First-principles data

CdVO3Cl (space group Pnma) / r2SCAN meta-GGA / shear modulus 23.8 GPa / Young's modulus 61.2 GPa / Poisson ratio 0.29 / density 4.14 g/cm³ / hydrostatic bulk modulus 40.0 GPa / universal anisotropy index 1.7
C₁₂H₁₇FN₂O₃ (space group P-1, No. 2) / r2SCAN+rVV10 / shear modulus 5.5 GPa / Young's modulus 14.5 GPa / Poisson ratio 0.31 / density 1.44 g/cm³ / hydrostatic bulk modulus 11.8 GPa / universal anisotropy index 2.5
NbMoPd6 (space group Pmm2) / r2SCAN meta-GGA / shear modulus 77.1 GPa / Young's modulus 207 GPa / Poisson ratio 0.34 / density 11.4 g/cm³ / hydrostatic bulk modulus 221 GPa / universal anisotropy index 0.63
Pd₃Ag₄Bi intermetallic (space group I4/mmm, No. 139) / r2SCAN meta-GGA / shear modulus 25.6 GPa / Young's modulus 71.3 GPa / Poisson ratio 0.39 / density 11.3 g/cm³ / hydrostatic bulk modulus 112 GPa / universal anisotropy index 0.77
PtAl₄Ge (platinum aluminum germanide) (space group P4/mmm, No. 123) / r2SCAN meta-GGA / shear modulus 48.6 GPa / Young's modulus 126 GPa / Poisson ratio 0.30 / density 5.84 g/cm³ / hydrostatic bulk modulus 105 GPa / universal anisotropy index 1.1
ZrNiCuGa intermetallic (space group F-43m, No. 216) / r2SCAN meta-GGA / shear modulus 46.0 GPa / Young's modulus 126 GPa / Poisson ratio 0.37 / density 8.22 g/cm³ / hydrostatic bulk modulus 156 GPa / universal anisotropy index 0.72
Sc₄Rh₃Au intermetallic (space group P4/mmm, No. 123) / r2SCAN meta-GGA / shear modulus 53.4 GPa / Young's modulus 142 GPa / Poisson ratio 0.33 / density 8.24 g/cm³ / hydrostatic bulk modulus 139 GPa / universal anisotropy index 0.05
Zn₂OSe (space group I-42d, No. 122) / r2SCAN meta-GGA / shear modulus 35.5 GPa / Young's modulus 94.9 GPa / Poisson ratio 0.34 / density 5.71 g/cm³ / hydrostatic bulk modulus 98.1 GPa / universal anisotropy index 1.3